DFT results

Compound; Symmetry; Functional; Result
Zr4TaZn3; P4/mmm; r²SCAN; "⟨q_Bader⟩(Zr) 1.06 e; ⟨q_Bader⟩(Ta) -0.99 e; ⟨q_Bader⟩(Zn) -1.08 e"
VCrB; Cmcm; r²SCAN; volume per atom 10.2 Å³ per atom